Computed values

compound, case, method, remark, shortest Nb–Si bond length between adsorbate and surface [Å], shortest niobium-niobium bond from adsorbate to surface [Å], shortest I–Nb bond length between adsorbate and surface [Å], shortest I–Si bond length between adsorbate and surface [Å], length of the longest Nb-I bond within the adsorbed species [Å]
NbI5 adsorbed on Si-terminated NbSi2(10-12) precovered with 3.3 N(CH3)2 per nm², 1.53 nm² cell, rev-vdW-DF2, the search may have missed a lower arrangement of the layer, 2.66, 3.38, 2.91, 2.85, 3.02